{"formula": "H-covered Si(110) surface, apart from the reacting sites", "case": "reaction F* + H* → HF(g) (recombinative desorption) at two top atoms that face each other across a trough (Ge-F and Ge-H), lateral cell area of 1.25 nm²", "xc": "transition-state theory on r2SCAN+rVV10", "remark": "this method missed its lab check on barriers; the products lie above the transition state", "log10 k (k in s⁻¹) at 400 °C": -0.4, "log10 k (k in s⁻¹) at 600 °C": 3.0, "log10 k (k in s⁻¹) at 800 °C": 5.1, "log10 k (k in s⁻¹) at 1000 °C": 6.5}
{"formula": "α-cristobalite SiO₂(101) terminated by 4.9 non-geminal single silanol groups per nm²", "case": "reaction O-Fe(C5H5)* + NH3 → O-Fe(NH2)* + CpH (co-reactant's ligand exchange; following O-H* + FeCp2 → O-Fe(C5H5)* + CpH; the grafted Fe is bonded to one O and one OH of the surface), lateral cell area of 1.63 nm²", "xc": "transition-state theory on rev-vdW-DF2//r2SCAN+rVV10", "remark": "r2SCAN+rVV10 missed its lab check on barriers; a lower path may exist; the products lie above the transition state", "log10(k/s⁻¹) from the adsorbed state at 400 °C": 2.7}
{"formula": "otherwise clean GaAs(001) with the β2(2×4) reconstruction", "case": "reaction C(CH3)3* → H* + CH2C(CH3)2(g) (β-hydride elimination; the group's β H atom goes to the Ga atom that bore the alkyl) at a threefold atom at the trench's edge and the dimer atom that it bears (Ga-C(CH3)3 and bare As), lateral cell area of 2.55 nm²", "xc": "transition-state theory on r2SCAN+rVV10", "remark": "not checked against measurements", "log10 k (k in s⁻¹) at 400 °C": 4.8, "log10 k (k in s⁻¹) at 550 °C": 6.6, "log10 k (k in s⁻¹) at 700 °C": 7.8}
{"formula": "Si(110) with a monolayer of H (one on each outermost Si atom)", "case": "etch step (*Si)(*SiH)2SiF + HF(g) + NH3(g) → (*SiH)2SiF2 + *SiH + NH3(g) (HF breaking the Si-Si back bond, with NH3 as the proton's relay), 1.25 nm² slab model", "xc": "transition-state theory on HSE06-D3(BJ)//r2SCAN+rVV10 with a CCSD(T) cluster correction", "remark": "r2SCAN+rVV10 missed its lab check on barriers; the saddle may be that of another motion; this method's largest rise lies between other states", "log10(k/s⁻¹) for barrier crossing from the adsorbed state at 25 °C": -9.8, "log10(k/s⁻¹) for barrier crossing from the adsorbed state at 250 °C": -1.0, "log10(k/s⁻¹) for barrier crossing from the adsorbed state at 600 °C": 3.6}
{"formula": "uncovered Ni(100) surface", "case": "etch step CH3Cl(g) → CH3 (on 2 Ni) + Cl (on 4 Ni) (CH3Cl breaking its C-Cl bond), A = 0.96 nm² per surface cell", "xc": "transition-state theory on r2SCAN+rVV10", "remark": "not checked against measurements", "log10(k/s⁻¹) from the adsorbed state at 25 °C": 7.4, "log10(k/s⁻¹) from the adsorbed state at 250 °C": 10.1, "log10(k/s⁻¹) from the adsorbed state at 600 °C": 11.6}
{"formula": "otherwise unpassivated AlAs(110) surface", "case": "reaction In(CH3)2* → InCH3* + CH3* (decomposition of an adsorbed fragment; the group's CH3 moves to a surface Al atom that is three or more bonds from its site, and its In atom bonds to a surface As atom that is two bonds from its site) at two bonded surface atoms (Al-CH3 and As-In(CH3)2), lateral cell area of 1.36 nm²", "xc": "transition-state theory on RPBE//r2SCAN+rVV10", "remark": "r2SCAN+rVV10 missed its lab check on barriers", "log10 k (k in s⁻¹) at 400 °C": 10.3, "log10 k (k in s⁻¹) at 550 °C": 10.7, "log10 k (k in s⁻¹) at 700 °C": 10.9}
{"formula": "hydroxylated anatase TiO₂(001) with 4.7 terminal OH/nm²", "case": "reaction O-H* + TiCp(NMe2)3 → O-Ti(NMe2)3* + CpH (first ligand exchange), lateral cell area of 1.28 nm²", "xc": "transition-state theory on HSE06-D3(BJ)//r2SCAN+rVV10", "remark": "r2SCAN+rVV10 missed its lab check on barriers; a barrierless path may exist; a lower path may exist; charge probably enters the slab's conduction band, so it's sensitive to the k-mesh and method", "log10(k/s⁻¹) from the adsorbed state at 100 °C": 0.4, "log10(k/s⁻¹) from the adsorbed state at 200 °C": 3.1, "log10(k/s⁻¹) from the adsorbed state at 300 °C": 4.9, "log10(k/s⁻¹) from the adsorbed state at 400 °C": 6.1}
{"formula": "β-Si₃N₄(0001) slab capped with 6.0 NH₂/nm² and 6.0 NH/nm²", "case": "etch step (*N)2(*NH)SiCl + HF(g) + H2O(g) → (*N)2(*NH)SiF + HCl(g) + H2O(g) (HF replacing Cl, with H2O as the proton's relay), 1.50 nm² slab model", "xc": "transition-state theory on RPBE//r2SCAN+rVV10", "remark": "r2SCAN+rVV10 missed its lab check on barriers; a higher saddle may lie on the way", "log10(k/s⁻¹) for barrier crossing from the adsorbed state at 25 °C": -11.4, "log10(k/s⁻¹) for barrier crossing from the adsorbed state at 250 °C": -0.5, "log10(k/s⁻¹) for barrier crossing from the adsorbed state at 600 °C": 5.3}
{"formula": "clean RuO₂(110)", "case": "reaction N2H4 → NHNH2* + H* (dissociative adsorption), lateral cell area of 1.18 nm²", "xc": "transition-state theory on r2SCAN+rVV10", "remark": "this method missed its lab check on barriers; r2SCAN+rVV10's magnetism here may be an artefact", "log10(k/s⁻¹) from the adsorbed state at 100 °C": 9.8, "log10(k/s⁻¹) from the adsorbed state at 200 °C": 10.4, "log10(k/s⁻¹) from the adsorbed state at 300 °C": 10.8, "log10(k/s⁻¹) from the adsorbed state at 400 °C": 11.1}
{"formula": "hydroxylated Al₂O₃(0001) facet (alpha phase, bridge-site OH at 15.3 per nm²)", "case": "etch step *Al + *OH + HF(g) + H2O(g) → *Al-F + H2O(g) + H2O(g) (HF turning OH into H2O, with H2O as the proton's relay), A = 1.37 nm² per surface cell", "xc": "transition-state theory on r2SCAN+rVV10", "remark": "not checked against measurements; a lower path may exist; a surface atom is also pulled from its site; the products lie above the transition state", "log10(k/s⁻¹) from the adsorbed state at 25 °C": -15.0, "log10(k/s⁻¹) from the adsorbed state at 250 °C": -3.4, "log10(k/s⁻¹) from the adsorbed state at 600 °C": 2.7}
{"formula": "clean MgO(100)", "case": "reaction WF6 → WF5* + F* (dissociative adsorption), lateral cell area of 1.41 nm²", "xc": "transition-state theory on RPBE//r2SCAN+rVV10", "remark": "r2SCAN+rVV10 missed its lab check on barriers", "log10(k/s⁻¹) from the adsorbed state at 100 °C": 2.4, "log10(k/s⁻¹) from the adsorbed state at 200 °C": 4.8, "log10(k/s⁻¹) from the adsorbed state at 300 °C": 6.3, "log10(k/s⁻¹) from the adsorbed state at 400 °C": 7.4}
{"formula": "Al₀.₅Ga₀.₅N(0001) under H coverage", "case": "reaction H* + H* → H2(g) (recombinative desorption) at two neighbouring top atoms (Ga-H and Ga-H), 0.75 ML H (per top-layer atom), cell area 1.02 nm²", "xc": "transition-state theory on rev-vdW-DF2//r2SCAN+rVV10", "remark": "r2SCAN+rVV10 missed its lab check on barriers; one random arrangement of the alloy", "log₁₀ k at 700 °C (barrier crossing, k in s⁻¹)": 2.2, "log₁₀ k at 900 °C (barrier crossing, k in s⁻¹)": 4.4, "log₁₀ k at 1100 °C (barrier crossing, k in s⁻¹)": 5.9}
{"formula": "otherwise clean Ge(001)-2×1", "case": "reaction Br* + H* → HBr(g) (recombinative desorption) at the two atoms of one dimer (Ge-Br and Sn-H), 2.56 nm² cell", "xc": "transition-state theory on RPBE//r2SCAN+rVV10", "remark": "r2SCAN+rVV10 missed its lab check on barriers", "log10 k (k in s⁻¹) at 300 °C": 2.7, "log10 k (k in s⁻¹) at 400 °C": 4.2, "log10 k (k in s⁻¹) at 500 °C": 5.4}
{"formula": "bare W(110) facet", "case": "reaction NMe2* + H* → HNMe2 (ligand's removal by adsorbed hydrogen; following HNMe2 → NMe2* + H*), lateral cell area of 1.13 nm²", "xc": "transition-state theory on RPBE//r2SCAN+rVV10", "remark": "not checked against measurements", "log10 k (k in s⁻¹) at 100 °C": -4.8, "log10 k (k in s⁻¹) at 200 °C": -0.8, "log10 k (k in s⁻¹) at 300 °C": 1.8, "log10 k (k in s⁻¹) at 400 °C": 3.6}
{"formula": "clean germanium (001) surface with a 2×1 reconstruction", "case": "reaction SiH3CH3(g) → SiH2CH3* + H* (dissociative adsorption; SiH2CH3 goes to the P atom and H to the Ge atom) at the two atoms of one dimer (bare Ge and bare P), lateral cell area of 2.56 nm²", "xc": "transition-state theory on HSE06-D3(BJ)//r2SCAN+rVV10", "remark": "r2SCAN+rVV10 missed its lab check on barriers", "log10(k/s⁻¹) from the adsorbed state at 300 °C": 8.7, "log10(k/s⁻¹) from the adsorbed state at 400 °C": 9.2, "log10(k/s⁻¹) from the adsorbed state at 500 °C": 9.5}
{"formula": "bare Cu(111) facet", "case": "reaction Me* + H* → CH4 (ligand's removal by adsorbed hydrogen; following CH4 → Me* + H*), lateral cell area of 0.88 nm²", "xc": "transition-state theory on rev-vdW-DF2//r2SCAN+rVV10", "remark": "not checked against measurements", "log10 k (k in s⁻¹) at 100 °C": 3.0, "log10 k (k in s⁻¹) at 200 °C": 5.3, "log10 k (k in s⁻¹) at 300 °C": 6.8, "log10 k (k in s⁻¹) at 400 °C": 7.8}
{"formula": "bare TiN(100)", "case": "reaction SiCl3* → SiCl2* + Cl* (further dissociation; following Si2Cl6 → SiCl3* + SiCl3*; the grafted Si is bonded to no atom of the surface; SiCl3 = trichlorosilyl), 1.16 nm² cell", "xc": "transition-state theory on rev-vdW-DF2//r2SCAN+rVV10", "remark": "not checked against measurements; its electronic state is in doubt", "log10 k (k in s⁻¹) at 100 °C": 4.0, "log10 k (k in s⁻¹) at 200 °C": 6.0, "log10 k (k in s⁻¹) at 300 °C": 7.2, "log10 k (k in s⁻¹) at 400 °C": 8.1}
{"formula": "otherwise pristine InP(001)-2×4 in the mixed-dimer model", "case": "reaction C(CH3)3* → H* + CH2C(CH3)2(g) (β-hydride elimination; the group's β H atom goes to a surface P atom that is bonded to its site) at the two atoms of one dimer (In-C(CH3)3 and bare P), lateral cell area of 2.77 nm²", "xc": "transition-state theory on r2SCAN+rVV10", "remark": "not checked against measurements", "log10 k (k in s⁻¹) at 400 °C": 5.2, "log10 k (k in s⁻¹) at 550 °C": 6.6, "log10 k (k in s⁻¹) at 700 °C": 7.6}
{"formula": "Ge(110) with a monolayer of H (one on each outermost Ge atom)", "case": "etch step (*Ge)(*GeH)GeBr2 → the surface without it + GeBr2(g) (GeBr2 leaving; once the site has reacted with 1 HBr), 1.36 nm² slab model", "xc": "transition-state theory on r2SCAN+rVV10", "remark": "this method missed its lab check on barriers", "log₁₀ k at 25 °C (barrier crossing, k in s⁻¹)": -1.9, "log₁₀ k at 250 °C (barrier crossing, k in s⁻¹)": 5.0, "log₁₀ k at 600 °C (barrier crossing, k in s⁻¹)": 8.7}
{"formula": "clean, fully strained Si₀.₅Ge₀.₅(001)-2×1, lattice-matched in plane to Si (strain −2.0%)", "case": "reaction N (adatom) + Si (top layer) → N (top layer) + Si (adatom) (an adatom's exchange into the top layer), lateral cell area of 2.36 nm²", "xc": "transition-state theory on RPBE//r2SCAN+rVV10", "remark": "not checked against measurements; a bare dimer is flat rather than buckled in some state; may be too high, as neighbouring dimers tilt alike at a saddle; one random arrangement of the alloy", "log10 of the rate constant in s⁻¹ from an intermediate at 400 °C": 5.5, "log10 of the rate constant in s⁻¹ from an intermediate at 600 °C": 7.3, "log10 of the rate constant in s⁻¹ from an intermediate at 800 °C": 8.5, "log10 of the rate constant in s⁻¹ from an intermediate at 1000 °C": 9.2}
{"formula": "GaN(0001) at θ(F) = 0.75 ML with respect to top-layer Ga", "case": "ligand transfer F* + Hhfac → hfac* + HF, which hands hfac to a top Ga atom (originally bonded to 3 N and 3 F), A = 1.40 nm² per surface cell", "xc": "transition-state theory on ωB97M-V//r2SCAN+rVV10", "remark": "r2SCAN+rVV10 missed its lab check on barriers; a higher saddle may lie on the way; other bonds change too; the polar slab has an unscreened field; the products lie above the transition state", "log10(k/s⁻¹) from the adsorbed state at 150 °C": 7.4, "log10(k/s⁻¹) from the adsorbed state at 250 °C": 8.4, "log10(k/s⁻¹) from the adsorbed state at 350 °C": 9.1}
{"formula": "NH₂- and H-covered AlN(101̄0), each outermost Al bearing one NH₂ and each outermost N one H", "case": "reaction N-H* + AlHMe2 → N-AlMe2* + H2 (first ligand exchange), lateral cell area of 0.93 nm²", "xc": "transition-state theory on rev-vdW-DF2//r2SCAN+rVV10", "remark": "r2SCAN+rVV10 missed its lab check on barriers", "log10(k/s⁻¹) from the adsorbed state at 100 °C": 3.6, "log10(k/s⁻¹) from the adsorbed state at 200 °C": 5.6, "log10(k/s⁻¹) from the adsorbed state at 300 °C": 6.9, "log10(k/s⁻¹) from the adsorbed state at 400 °C": 7.8}
{"formula": "pristine wurtzite ZnO(101̄0)", "case": "reaction SiH(NMe2)3 → SiH(NMe2)2* + NMe2* (dissociative adsorption), lateral cell area of 1.34 nm²", "xc": "transition-state theory on HSE06-D3(BJ)//r2SCAN+rVV10", "remark": "r2SCAN+rVV10 missed its lab check on barriers; a lower path may exist; crowded by its periodic images; the saddle may be that of another motion", "log10(k/s⁻¹) from the adsorbed state at 100 °C": 8.5, "log10(k/s⁻¹) from the adsorbed state at 200 °C": 9.4, "log10(k/s⁻¹) from the adsorbed state at 300 °C": 10.1, "log10(k/s⁻¹) from the adsorbed state at 400 °C": 10.5}
{"formula": "clean NiO(100)", "case": "etch step *OH + *OH → *O + H2O(g) (H2O forming from OH and a neighbouring OH; once the site has reacted with 2 HBr), A = 1.38 nm² per surface cell", "xc": "transition-state theory on HSE06-D3(BJ)//r2SCAN+rVV10", "remark": "not checked against measurements; no Hubbard U; the initial surface may have a lower form", "log10 k for crossing the barrier at 25 °C (k in s⁻¹)": -18.0, "log10 k for crossing the barrier at 250 °C (k in s⁻¹)": -4.6, "log10 k for crossing the barrier at 600 °C (k in s⁻¹)": 2.5}
{"formula": "InN(0001) surface with hydrogen adatoms", "case": "reaction H* + H* → H2(g) (recombinative desorption) at two neighbouring top atoms (In-H and In-H), H coverage of 3/4 monolayer, surface supercell of 1.30 nm²", "xc": "transition-state theory on HSE06-D3(BJ)//r2SCAN+rVV10", "remark": "r2SCAN+rVV10 missed its lab check on barriers", "log10 k (k in s⁻¹) at 400 °C": 2.7, "log10 k (k in s⁻¹) at 550 °C": 4.6, "log10 k (k in s⁻¹) at 700 °C": 5.9}
{"formula": "otherwise unpassivated GaAs(110) surface", "case": "reaction CH3* + H* → CH4(g) (recombinative desorption) at two bonded surface atoms (Ga-CH3 and P-H), lateral cell area of 1.35 nm²", "xc": "transition-state theory on r2SCAN+rVV10", "remark": "this method missed its lab check on barriers; a higher saddle may lie on the way", "log10 k (k in s⁻¹) at 400 °C": -0.2, "log10 k (k in s⁻¹) at 550 °C": 2.3, "log10 k (k in s⁻¹) at 700 °C": 4.0}
{"formula": "In₀.₅Ga₀.₅P(001)-(2×2), H-covered", "case": "reaction Ga(C2H5)3(g) + H* → Ga(C2H5)2* + C2H6(g) (exchange with a surface group; the molecule's C atom bonds to the surface group's H atom, and the rest of the molecule stays on the surface) at a surface P atom, one H per dimer, 1.28 nm² cell", "xc": "transition-state theory on ωB97M-V//r2SCAN+rVV10", "remark": "not checked against measurements; one random arrangement of the alloy", "log10(k/s⁻¹) from the adsorbed state at 400 °C": 3.6, "log10(k/s⁻¹) from the adsorbed state at 550 °C": 5.3, "log10(k/s⁻¹) from the adsorbed state at 700 °C": 6.5}
{"formula": "hydroxylated monoclinic HfO2(-111), with 2.3 terminal OH and 2.3 bridging OH per nm²", "case": "reaction O-H* + Ga(NMe2)3 → O-Ga(NMe2)2* + HNMe2 (first ligand exchange), 1.31 nm² cell", "xc": "transition-state theory on rev-vdW-DF2//r2SCAN+rVV10", "remark": "r2SCAN+rVV10 missed its lab check on barriers; the reference surface relaxed to a lower form; the surface rearranged as it relaxed", "log10(k/s⁻¹) from the adsorbed state at 100 °C": 8.7, "log10(k/s⁻¹) from the adsorbed state at 200 °C": 9.7, "log10(k/s⁻¹) from the adsorbed state at 300 °C": 10.4, "log10(k/s⁻¹) from the adsorbed state at 400 °C": 10.9}
{"formula": "ScF₃(100) slab at its fivefold-coordinated site", "case": "ligand transfer F* + HCOOH → HCOO* + HF, which hands HCOO to a top Sc atom (originally bonded to 5 F), A = 1.62 nm² per surface cell", "xc": "transition-state theory on ωB97M-V//r2SCAN+rVV10", "remark": "r2SCAN+rVV10 missed its lab check on barriers; a lower path may exist", "log10(k/s⁻¹) from the adsorbed state at 150 °C": -7.7, "log10(k/s⁻¹) from the adsorbed state at 250 °C": -3.9, "log10(k/s⁻¹) from the adsorbed state at 350 °C": -1.3}
{"formula": "otherwise clean AlSb(110)", "case": "reaction C(CH3)3* → H* + CH2C(CH3)2(g) (β-hydride elimination; the group's β H atom goes to a surface Sb atom that is bonded to its site) at two bonded surface atoms (Al-C(CH3)3 and bare Sb), 1.61 nm² cell", "xc": "transition-state theory on RPBE//r2SCAN+rVV10", "remark": "not checked against measurements; a lower path may exist", "log10 k (k in s⁻¹) at 400 °C": 0.5, "log10 k (k in s⁻¹) at 550 °C": 2.8, "log10 k (k in s⁻¹) at 700 °C": 4.4}
{"formula": "bare Pt(111) facet", "case": "reaction F* + SiMe3* → SiMe3F (ligand's removal by a reducing agent's fragment; following SiMe3F → SiMe3* + F*; the grafted Si is bonded to one Pt of the surface), lateral cell area of 1.07 nm²", "xc": "transition-state theory on r2SCAN+rVV10", "remark": "not checked against measurements; its electronic state is in doubt", "log10 k (k in s⁻¹) at 100 °C": 6.8, "log10 k (k in s⁻¹) at 200 °C": 8.1, "log10 k (k in s⁻¹) at 300 °C": 9.0, "log10 k (k in s⁻¹) at 400 °C": 9.6}
{"formula": "β-ZrF₄(100) carrying one extra ZrF₄ formula unit", "case": "ligand transfer F* + Zn(C2H5)2 → C2H5* + ZnF(C2H5), which hands C2H5 to the added Zr atom (originally bonded to 6 F), A = 1.54 nm² per surface cell", "xc": "transition-state theory on r2SCAN+rVV10", "remark": "this method missed its lab check on barriers; a lower path may exist; the products lie above the transition state", "log10(k/s⁻¹) from the adsorbed state at 150 °C": 10.2, "log10(k/s⁻¹) from the adsorbed state at 250 °C": 10.6, "log10(k/s⁻¹) from the adsorbed state at 350 °C": 10.9}